Calculated properties

DFT (PBE) run on trigonal TiSi₅C₆ [P3m1], boron atom occupying a carbon lattice site (site 1 of 6), 5.56% B finished: lattice constant a = 3.137 Å, lattice constant c = 15.62 Å, mean distance from the doped site to its 4 nearest neighbours = 2.052 Å, change in volume per atom = 0.827 %
HSE06@PBE run on reidite (ZrSiO4) [I41/a], (001) surface, 5.2 Å film finished: ionization potential = 8.67 eV
DFT-LDA run on rock-salt ZrC [Fm-3m], (001) surface, 14.0 Å film (remark: doubtful: it includes the strain energy of another functional's geometry) finished: surface energy = 2.02 J/m² [lab value: ZrC (Fm-3m): mean surface energy 0.9 J/m²]
DFT (PBE) run on orthorhombic Ta₃CN₂ [Amm2] finished: lattice constant a = 2.937 Å, lattice constant b = 9.232 Å, lattice constant c = 5.220 Å, density = 13.68 g/cm³, mean distance to the nearest neighbour = 2.103 Å, mean distance from Ta to its 3 nearest neighbours = 2.148 Å
DFT (PBE) run on trigonal CaMg₂Sb₂ (calcium magnesium antimonide) [P-3m1], (10-11) surface, 17.7 Å film (remark: doubtful: it includes the strain energy of another functional's geometry) finished: surface energy = 0.72 J/m²
DFT (PBEsol) run on WSe₂ (tungsten selenide), 2D form finished: electron affinity = 3.46 eV
DFT (PBEsol) run on orthorhombic ordered WSi₁.₅Ge₀.₅ [Amm2] finished: density of states within about 0.4 eV of the Fermi level = 0.160 states/eV per atom
DFT (PBEsol) run on trigonal Ge₅Si [P3m1], gallium atom occupying a silicon lattice site, 1 in 4 (remark: doubtful: it includes the strain energy of another functional's geometry) finished: substitution energy = 0.10 eV
DFT (PBEsol) run on orthorhombic Pd₂GaSb (palladium gallium antimonide) [Pmn2₁], (100) surface, 7.4 Å film finished: surface energy = 1.15 J/m²
DFT (r2SCAN) run on monoclinic Ga₂Al₂N₂AsP [P2], silicon atom occupying a phosphorus lattice site, 1 in 4 finished: density of states within about 0.4 eV of the Fermi level = 0.153 states/eV per atom
PET-MAD-S 1.6 (machine-learned potential) run on rhombohedral CdSnPAs [R3m] finished: volume = 27.2 Å³ per atom
DFT (PBE) run on Nb, thin (110)-oriented layer, about 12 Å thick, with Mn for the outermost Nb finished: mean distance to the nearest neighbour = 2.669 Å, height between the outermost atoms = 8.728 Å, distance from a replaced site to the nearest atom of the rest of the film = 2.622 Å
optB88-vdW run on orthorhombic Cd₃CoSe₄ (cadmium cobalt selenide) [Amm2] (remark: doubtful: the gap is so narrow that the bands may be inverted) finished: hole mass (harmonic mean over directions) = 1.147 m_e
PBEsol+D3(BJ) run on alpha-Al₂O₃ [R-3c], (0001) surface, 4.4 Å film finished: ionization potential = 5.60 eV
DFT (PBEsol) run on rhombohedral ZnGeN₂ [R3m], neutral oxygen in an interstitial position, under -0.8% of biaxial strain in the (0001) plane (on the ordered crystal's own axes), 28-atom cell finished: largest shift of a host atom = 0.566 Å
DFT (r2SCAN) run on alpha-LiFeO2-type LiInO₂, (001) surface, 9.3 Å film finished: ionization potential = 5.35 eV
DFT-LDA run on trigonal HfSeTe [P3m1], 2D form, 2 layers (remark: doubtful) finished: work function = 5.15 eV
r2SCAN+D3(BJ) run on cubic K₃Bi (remark: doubtful: it includes the strain energy of another functional's geometry) finished: energy of formation = -0.53 eV per atom [lab value: K3Bi (P63/mmc): formation enthalpy -226.5 kJ/mol]
DFT (r2SCAN) run on orthorhombic ordered W₀.₅Mo₀.₅Ge₀.₅Si₁.₅ [Amm2] finished: lattice constant a = 4.577 Å, lattice constant b = 4.581 Å, lattice constant c = 7.907 Å, density = 8.746 g/cm³, mean distance to the nearest neighbour = 2.601 Å, shortest distance between two atoms = 2.575 Å
MACE-MPA-0 (machine-learned potential) run on orthorhombic ordered Hf₀.₅Zr₀.₅O₂ [Pmmn], (100) surface, 8.9 Å film finished: surface energy = 1.31 J/m²
DFT (PBEsol) run on tetragonal intermetallic IrAgCuAl₉ [P4mm], neutral carbon in an interstitial position, 24-atom cell, from the pure elements finished: defect formation energy = 0.79 eV
DFT (PBEsol) run on orthorhombic intermetallic Hf₂ZrNi₃Al₃ [Amm2] finished: density of states within about 0.4 eV of the Fermi level = 0.509 states/eV per atom, energy of mixing from ZrNiAl and HfNiAl in the P-62m structure = 0.215 meV/atom
DFT (PBEsol) run on V₂AlC MAX phase [P6₃/mmc], nitrogen atom occupying a carbon lattice site, 1 in 8 finished: density of states within about 0.4 eV of the Fermi level = 0.551 states/eV per atom
DFT (PBEsol) run on tetragonal Cs₂RbI₃ (cesium rubidium iodide) [I4/mmm] finished: volume = 53.5 Å³ per atom